According to ωB97M-V//ωB97X-D3(BJ), the gas-phase dissociation RhCp(CO)(thf) → RhCp(thf) + CO (thf: tetrahydrofuran) (remark: not checked against measurements; far from the other functionals) has a bond dissociation energy D_0 of 1.92 eV.

At the r2SCAN with semicore states level, an O atom (bonded to 2 In and 2 Zn at 1.99 to 2.34 Å) in amorphous In-Zn oxide (In:Zn = 1:2) (defect-free, quenched sample 7) (remark: such values missed their lab check; a learned potential made the glass) shows a ¹⁷O C_Q of 3.58 MHz.

According to HISS, Ga on Si's site near the interface of amorphous SiO2 on amorphous InGaZnO4 (1.0 Å into the amorphous SiO2 from interface 2, at a site bonded to 4 O) (remark: one site in one model; shallow levels aren't counted) has an energetically favored charge state with the Fermi level at the top of the valence band of amorphous InGaZnO4 of 1 e and a thermodynamically stable charge state for EF at the a-InGaZnO4 CBM of -1 e.

According to r²SCAN, Mn substituting for Al at the NiAl(110)/Ta-terminated WC-type TaN(0001) coincidence interface (substitution at the most compressed Al site, coverage one solute per 1.51 nm², 13 and 20 surface cells matched, relative rotation 16.1°, TaN strained 1.5% and -0.6%) (remark: not checked against measurements; an idealized interface, with no sites tried inside the TaN) has an energy change on moving the solute from a substitutional site in bulk NiAl to the segregation site of 0.15 eV.

According to rev-vdW-DF2, Ru(Me-amd)2(CO)2 adsorbed on Ru(10-15) precovered with 5.9 O per nm² (1.69 nm² cell, Me-amd: N,N'-dimethylacetamidinate) (remark: this method missed its lab check on clean surfaces; the layer rearranges into a higher form than its reference, and a lower one may exist; an adsorbed state may be short-lived; the search may have missed a lower arrangement of the layer; it binds differently on the clean surface) has a change in adsorption energy relative to the clean surface (positive = weaker binding) of 1.79 eV.

According to HSE, a complex of C replacing O and Nb replacing Hf in monoclinic HfO2 (charge -2, spin 1/2, on the O site with 4 Hf at a mean 2.20 Å, about C1 symmetry, nucleus: Hf with 7 O at 2.05 to 2.27 Å, 3.43 Å from the atom with the most spin) (remark: hardly checked against measurements for such a metal; the isotropic part lacks core polarization) has a smallest-magnitude principal value of the ¹⁷⁷Hf hyperfine tensor of 9.46 MHz, a hafnium-177 hyperfine interaction tensor eigenvalue with the middle absolute value of 10.0 MHz and a ¹⁷⁷Hf HFC principal value Aii (greatest in magnitude) of 10.2 MHz.

According to ωB97M-V//ωB97X-D3(BJ), gaseous YCl3(NCMe) (name: (acetonitrile)trichloroyttrium) has a contribution of nitrogen 2p atomic orbitals to the molecular orbital holding the excess electron in the rearranged anion of 39 %, a contribution of carbon 2p atomic orbitals to the molecular orbital holding the excess electron in the rearranged anion of 28 %, a contribution of carbon 2s atomic orbitals to the molecular orbital holding the excess electron in the rearranged anion of 8 %, a contribution of yttrium 4d atomic orbitals to the molecular orbital holding the excess electron in the rearranged anion of 8 %, a fraction of the rearranged anion's excess-electron orbital lying outside the occupied free-atom shells of 9 % and a root-mean-square radius of the orbital occupied by the excess electron in the rearranged anion of 1.8 angstrom.

At the r2SCAN + T-matrix and Boltzmann transport level, Be replacing In in bixbyite In2O3 [#206] (1×10²⁰ cm⁻³ of Be_In defects with charge +3, C2 host site, relaxed off-site configuration, phonon scattering by free carriers ignored) (remark: this method missed its lab check on dopants that give free carriers) shows a κL (300 K, defect mass perturbation only) of 12.8 W/mK.

According to r2SCAN+rVV10//rev-vdW-DF2, dissociation of adsorbed HBr into Br* and H* on Mo(321) at a Br precoverage of 7.2 nm⁻² (simulation cell of 1.11 nm² in the surface plane) (remark: the same calculation in rev-vdW-DF2 missed its lab check on clean surfaces' barriers; the saddle is mainly another motion than the bond's breaking; the clean surface's value is doubtful) has a transition-state destabilization relative to the clean surface, both energies referenced to the gas (positive = less stable) of 0.34 eV.

According to rev-vdW-DF2, the reaction [Cu(Me-amd)]2(g) → 2 Cu(s) + 7/2 C(s) + 2 N2(g) + 9/2 CH4(g) (Me-amd: N,N'-dimethylacetamidinate) (remark: this method missed its lab check, putting depositions too far uphill) has a ΔE_rxn (electronic) of -3.66 eV, a reaction free energy at 200 °C with each gas at 1 bar of -7.67 eV, a reaction free energy at 300 °C with each gas at 1 bar of -8.40 eV and a reaction free energy at 400 °C with each gas at 1 bar of -9.12 eV.

At the TASK level, P occupying a lattice site of Si with additional H near the interface between a film of SiO2 and its Si(001) substrate (at a depth of 2.7 Å in the Si from interface 1) (remark: one site in one model; a metastable level in HSE06; includes a wider rearrangement of the stack; its depth differs with its charge; the same calculation in HSE06 missed its lab check) shows a +2/+1 trap level above the silicon valence band edge of 0.13 eV.

According to PBE0-D3(BJ)/SMD//B3LYP-D4 with no outer waters, the aqueous conversion of [Ce(C3H2O4)3(H2O)2]³⁻ (distorted square antiprismatic, doublet, ligand bound by 6 carboxyl O) to [Ce(C3H2O4)3(H2O)]³⁻ (capped trigonal prismatic, doublet, ligand bound by 6 carboxyl O) (balanced by liquid water; ligand, in any protonation state: malonate) (remark: not checked against measurements) has a standard Gibbs energy difference (products − reactants) at 25 °C of -5.2 kJ/mol.

According to HSE06 on r2SCAN geometries, an In atom (bonded to 6 O; to 5 O without the defect; 3.58 Å from the defect) at an O vacancy (charge +2; the missing O was bonded to 2 In and 1 Ga; nearest metals Ga at 1.9 Å, In at 2.5 Å, In at 2.8 Å, In at 3.2 Å and In at 3.6 Å) in amorphous In-Ga-O with In:Ga = 2:1 (remark: such values missed their lab check, which had only other elements; a learned potential made the glass; includes a lasting rearrangement of the glass) has a nuclear quadrupole interaction constant C_Q(¹¹⁵In) of -100 MHz.

According to harmonic transition-state theory on RPBE//rev-vdW-DF2, the reaction SiBr3CH3* → SiBr3* + CH3* on Sc/Si-terminated ScSi(010) (axes c < a < b) (remark: it probably has a faster way to split; only an estimate, as no saddle converged; a reactant or product has no intact minimum) has a lg(k_rev/s⁻¹) at 300 °C, site-normalised, unit coverages of 7.8.

According to r2SCAN ΔSCF on HSE06 geometries, a C atom (bonded to 1 C at 1.37 Å and 2 Si at 1.78 Å; bonded to the added C; 5.9 Å into the 4H-SiC from the interface at the Si face (0001) of 4H-SiC) at interstitial C (charge 0; spin moment 2 μB; 6.8 Å into the 4H-SiC from the interface at the Si face (0001) of 4H-SiC) in a stack of 4H-SiC/SiO2 heterostructure formed on the polar faces (remark: atoms' shifts narrowly missed their lab check; one small model of the interface; the mean of any spin-split line) has a C 1s core-level shift (CLS) referenced to the average binding energy inside the 4H-SiC with the defect absent of -0.33 eV.

At the r²SCAN level, an O atom (bonded to 3 In and 1 Zn; 2.74 Å from the defect) at an O vacancy (charge +2; the missing O was bonded to 2 In and 1 Zn; nearest metals Zn at 1.5 Å, In at 2.1 Å, Zn at 2.7 Å, In at 2.9 Å and Zn at 3.1 Å) in amorphous In-Zn-O with In:Zn = 2:1 (remark: not checked against measurements; a learned potential made the glass; without the cell's charged background, about 0.2 eV higher per unit of positive charge; with the core hole its sign may differ) shows an initial-state oxygen 1s core-electron binding energy minus its mean value in the film without defects of 0.20 eV and a change in the atom's initial-state O 1s binding energy on introducing the defect of -0.02 eV.

According to optB88-vdW//rev-vdW-DF2, F loss from TaF5* to give TaF4* and F* on the Si-terminated (10-12) facet of TaSi2 already carrying 7.9 Cl adatoms per nm² (simulation cell of 1.53 nm² in the surface plane) (remark: the same calculation in rev-vdW-DF2 missed its lab check on clean surfaces' barriers; the surface itself rearranges; the layer rearranges into a lower form than its reference; counts from the reactant's rearranged layer; the top may be too high, as its layer is in a higher form than the reactant's; may include a further rebuilding of the surface) has an activation energy from the adsorbed reactant of 1.74 eV.

At the optB88-vdW//rev-vdW-DF2 level, the reaction Hf(N(CH3)2)3Cp(g) + 1/3 Si3H8(g) → HfSi(s) + 4 C2H4(g) + 3 HCN(g) + 10/3 H2(g) (remark: this method missed its lab check, putting depositions too far uphill) shows a ΔE_rxn (electronic) of 8.08 eV, a reaction free energy at 200 °C with each gas at 1 bar of 0.95 eV, a reaction free energy at 300 °C with each gas at 1 bar of -0.34 eV and a reaction free energy at 400 °C with each gas at 1 bar of -1.62 eV.

According to r²SCAN, NbAl3 [I4/mmm] (D022 structure, in shear on (001) along [010], other stresses relaxed) has a lowest phonon frequency on a small supercell's q-grid at shear strain γ = 17.5% (zone-center acoustic modes omitted, negative for an unstable mode) of 2.79 THz.

According to transition-state theory on HSE06-D3(BJ)//r2SCAN+rVV10, the etch step (*N)3SiF + HF(g) + NH3(g) → (*N)2SiF2 + *NH + NH3(g) (HF breaking the Si-N back bond, with NH3 as the proton's relay) on β-phase Si3N4 (10-10) surface functionalized with NH2 at 4.5 groups/nm² and NH at 4.5 groups/nm² (periodic slab with a lateral area of 1.32 nm²) (remark: r2SCAN+rVV10 missed its lab check on barriers) has a log10 of the rate constant in s⁻¹ for passage from the adsorbed state through the TS at 25 °C of -10.7, a log10 of the rate constant in s⁻¹ for passage from the adsorbed state through the TS at 250 °C of -1.0 and a log10 of the rate constant in s⁻¹ for passage from the adsorbed state through the TS at 600 °C of 4.2.

At the r²SCAN level, rock salt AlN with Li on 8.33% of the cation sites and P on 8.33% of the cation sites (stress-free, one quasi-random Al40Li4P4N48 cell) (remark: not checked against measurements) shows a unit-cell parameter a of 4.027 angstrom.

According to r2SCAN with semicore states, a Zn atom (bonded to 4 O at 1.91 to 2.04 Å) in amorphous In-Zn-O with In:Zn = 5:1 (defect-free, melt-quenched sample 4) (remark: such values missed their lab check; a learned potential made the glass) has a ⁶⁷Zn NQCC (C_Q) of 29.0 MHz.

At the r2SCAN+rVV10//rev-vdW-DF2 level, the CH3CH(CH3)NCHCH adsorbate on a Ni/Si-terminated NiSi(010) slab (bulk axes b < a < c) (remark: the same calculation in rev-vdW-DF2 missed its lab check) shows an E_form (ref. CH4(g), NH3(g), H2(g)) of 3.46 eV.

According to RPBE//rev-vdW-DF2, O2 on Ir(211) at an initial Cp coverage of 1.6 nm⁻² (simulation cell of 1.82 nm² in the surface plane) (remark: the same calculation in rev-vdW-DF2 missed its lab check on clean surfaces) has an adsorption energy, with more negative values meaning stronger binding of -2.00 eV.

According to r2SCAN+rVV10 on rev-vdW-DF2 geometries, an ordered monolayer of the sulfonic acid C10H5F17O3S (R-SO3H → RSO3* + ½ H2, R = 1H,1H,2H,2H-perfluorodecyl) on pristine Au(111) (1-molecule cell, 2.29 molecules/nm²) (remark: this kind of calculation missed its lab check; such changes were mostly too negative; without the herringbone reconstruction) has a work function shift ΔΦ on coating of -0.39 eV.

At the CCSD(T)//ωB97X-D3(BJ) level, the metathesis reaction NiHCl + AlH3 → NiH2 + AlH2Cl in the gas phase (remark: not checked against measurements; a large T1 diagnostic; a ground state's spin is unsure) shows a molar reaction enthalpy ΔrH at T = 298 K of -8.9 kJ/mol.

According to PBEsol on HSE06 geometries, a complex of Ge replacing Zr and Hf replacing Zr in baddeleyite (ZrO2) (charge -1, spin 1/2, about C1 symmetry, nucleus: O with 3 Zr at 2.09 to 2.17 Å, 2.58 Å from the atom with the most spin) (remark: this charge is never the stable one) has an isotropic hyperfine parameter a for ¹⁷O of -47.3 MHz, an anisotropic ¹⁷O hyperfine coupling constant b (A∥ = a + 2b) of -9.08 MHz, a nuclear quadrupole coupling constant of ¹⁷O of 0.59 MHz and a site spin magnetisation (Voronoi-cell integration) of 0.072 electrons.

At the GGA-PBEsol level, the band of the symmetric Ge-Si stretch of SiH2 bonded to two Ge (one mode per cell) at the reacting site before the step SiH2* → Si* + H2(g) (bridging the two atoms of one dimer (Ge and Ge)) on Si(001)-2×1 surface with an Ge top layer, H-covered apart from the reacting site (lateral cell size 2.4 nm²) (remark: not checked against measurements; rough, from few k-points) shows an IR intensity per cell summed over both in-plane directions of 0.0 km/mol.

At the RPBE level, W at the coincidence interface of Ir(111) with Al-terminated α-Al2O3(0001) (one solute atom per 0.77 nm², matched at 3:1 surface cells, rotated by 30°, Al2O3 strained by -1.1% and -1.1%) (remark: the same calculation in r2SCAN missed its lab check; an idealized interface, with no sites tried inside the Al2O3; the cell's two interfaces act on each other across the thin layer) shows a solute-induced change in the work of separation per solute atom in the Rice-Wang model, solute on the Ir side after fracture (negative = embrittling) of 0.04 eV.

At the r²SCAN level, a complex of Mn replacing Ga and an interstitial Be atom in GaN (charge +1, Cs symmetry, atom: the defect's Be, with 3 N, 3 Ga and 1 Mn as neighbours) shows an on-site force constant along the stiffest axis (all other atoms fixed) of 19.4 eV/Å², an on-site IFC (intermediate axis, other atoms fixed) of 15.2 eV/Å² and a smallest eigenvalue of the on-site force-constant matrix with all other atoms held fixed of 7.78 eV/Å².

At the HSE06-D3(BJ) on r2SCAN+rVV10 geometries level, a bilayer of α-In2Se3-type In2Te3 (fourfold side down) in AbBcA CbBaC stacking (sites lettered from the bottom, anions in capitals) (remark: not checked against measurements; a layer's own planes slip at some shifts, so it may keep its form only by symmetry; sensitive to the layer spacing, which this method didn't relax) shows an energy relative to AbBcA BaAcB stacking of -4.90 meV per unit cell.

At the RPBE on r2SCAN geometries level, Zn replacing Si in Ti3SiC2 [#194] (remark: not checked against measurements) shows a dissolution energy of Zn with elemental bulk Zn and Si as reference states of 0.67 eV.